| Compound | Symmetry | Case | Functional | Remark | Result |
|---|---|---|---|---|---|
| LaErS3 | P21/m | (100) surface, ending in S over Er (out of ErS), S (out of ErS) and LaS | r2SCAN meta-GGA | - | surface energy 0.8 J m-2 |
| orthorhombic PtO<sub>2</sub> (platinum(IV) oxide) | Cmce | - | r²SCAN+rVV10 | - | SOC-corrected cohesive energy 4.38 eV per atom |
| AlCl3 | C2/m | (010) surface, ending in half a plane of Cl over Al, from the bulk band edges | r²SCAN+rVV10 | - | valence band maximum below the vacuum level 9.1 eV |
| VAl2.25Pt0.75 | I4/mmm | random alloy | r2SCAN meta-GGA | - | mixing enthalpy -79.6 meV atom⁻¹; symmetric Margules parameter W -0.566 eV per shared site; ρ 7.29 g/cm³; unit-cell volume increase over the Vegard value 1.2 % |
| tetragonal ThNBr (thorium nitride bromide) | P4/nmm | interstitial H (H<sub>i</sub>) | HSE06 hybrid DFT | - | (1+/1-) transition level above the valence band 2.51 eV; (1+/1-) transition level below the conduction band 1.11 eV |
| (100) orthorhombic Si4 Y3 Zn4 surface | Immm | Si4 Y3 Zn4 termination above Si4 Y3 Zn4 | r2SCAN meta-GGA | - | work function φ 4.1 eV |
| (001) triclinic Ba3 Ga4 O9 surface | P-1 | Ga termination above 3 O, Ba and BaGaO, from the bulk band edges | r2SCAN meta-GGA | - | valence band maximum below the vacuum level 5.7 eV |
| orthorhombic Cd1 Se1 Te4 Zn4 | Imm2 | N dopant on a Te site (NTe), Wyck. 4d, x/a = 0, y/b = 0.3, z/c = 0.28 | r²SCAN+rVV10 with HSE06 band edges | - | (0/1-) acceptor level above the valence band 0.04 eV; (0/1-) acceptor level below the conduction band 1.98 eV |
| ScNb<sub>0.65</sub>Ta<sub>0.35</sub>O<sub>4</sub> | P2/c | configurationally random alloy | HSE06 hybrid DFT | - | conduction band edge near k = (0.33, 0, 0.37) relative to the VBM 5.36 eV; conduction band edge near k = (0.44, 0, 0.47) relative to the VBM 5.38 eV; conduction band edge near k = (0.49, 0.5, 0.25) relative to the VBM 5.43 eV; conduction band edge near k = (0, 0.5, 0.33) relative to the VBM 5.45 eV; conduction band edge near k = (0.37, 0, 0.05) relative to the VBM 5.55 eV; conduction band edge near k = (0.49, 0.31, 0.03) relative to the VBM 5.59 eV |
| orthorhombic BaTe<sub>2</sub> (barium ditelluride) | Pnma | (210)-oriented surface, Ba termination above 2 Te, from the bulk band edges | HSE06 hybrid DFT | - | valence band maximum below the vacuum level 4.3 eV |
| (001) orthorhombic Cr1 La1 Se3 surface | Pnma | Se termination above La | r2SCAN meta-GGA | - | magnetic moment within the atomic spheres of the uppermost Cr atoms 2.99 μ_B |
| orthorhombic trilithium hexafluoroaluminate | - | interstitial H (H<sub>i</sub>) | r²SCAN with HSE06 band edges | - | (1+/1-) transition level above the valence band 6.72 eV; (1+/1-) transition level below the conduction band 3.98 eV |
| RuIrO4 | Cmmm | neutral Ru vacancy, Ru-rich | r2SCAN meta-GGA | - | formation energy 4.6 eV |
| monoclinic Al2 Ca1 O6 Si1 | Cc | N dopant on an O site (NO), 4a site at (0.4, 0.09, 0.63) | DD-RSH-CAM | - | (2+/1+) double donor level above the valence band 2.38 eV; (2+/1+) double donor level below the conduction band 6.33 eV; (1+/0) donor level above the valence band 3.50 eV; (1+/0) donor level below the conduction band 5.22 eV; (0/1-) acceptor level above the valence band 3.61 eV; (0/1-) acceptor level below the conduction band 5.10 eV |
| B6C | R-3m | (10-11) surface, ending in half a plane of C over 2 B | r2SCAN meta-GGA | - | work function φ 4.8 eV |
| (101) scheelite-type SrZnF<sub>4</sub> surface | - | F termination above Zn, from the bulk band edges | r2SCAN meta-GGA | - | valence band maximum below the vacuum level 8.7 eV |
| CdSn<sub>0.9</sub>Si<sub>0.1</sub>As<sub>2</sub> | I-42d | configurationally random alloy | r²SCAN+rVV10 | - | average first-neighbour Sn–As interatomic distance 2.61 Å; average first-neighbour Si–As interatomic distance 2.38 Å |
| MnTaTe4 | C2/m | - | r²SCAN+rVV10 | - | density of states at the Fermi level with spin-orbit coupling 0.37 per eV per atom |
| Lu2WO6 | P2/c | Zr on Lu's site, site 4g at 0.3 0.32 0.92 | r²SCAN with HSE06 band edges | further charges may be stable | unpaired electron count at charge +1 0.00; unpaired electron count at charge 0 1 |
| (110) orthorhombic Ga3 La1 Sr1 surface | Cmcm | La termination above Sr | r2SCAN meta-GGA | - | La surface-atom displacement along the outward normal, referenced to the slab center -0.34 Å |
| (001) monoclinic Ba1 Ga1 In1 surface | C2/m | Ba termination above In | r2SCAN meta-GGA | - | surface energy 0.5 J m-2 |
| (111) orthorhombic Na5 O5 V1 surface | Pbcm | a half-occupied layer of Na<sub>4</sub>O<sub>2</sub> termination above 2 Na, from the bulk band edges | HSE06 hybrid DFT | - | valence band maximum below the vacuum level 4.2 eV |
| rhombohedral Al1 Cd1 S1 Sb1 | R3m | interstitial H (H<sub>i</sub>), growth conditions giving the lowest defect formation energy | r²SCAN+rVV10 with HSE06 band edges | - | defect formation energy with E<sub>F</sub> halfway between the VBM and CBM 1.85 eV |
| (W<sub>0.75</sub>Fe<sub>0.25</sub>)<sub>2</sub>B | I4/mcm | configurationally random alloy | r2SCAN meta-GGA | The cell didn't keep the structure that is given, since the atoms of one kind of site moved 0.16 Å together, so its values are those of a distorted form | site-averaged size of the atomic-sphere spin moment on iron 2.48 μ_B |